Simulation summary

1. L12 AlCu3 (Pm-3m, no. 221): DFT-LDA average DOS within approximately ±0.4 eV of the Fermi level 0.292 states/eV per atom, mixing energy relative to Cu and Al in the Fm-3m structure -197.6 meV/atom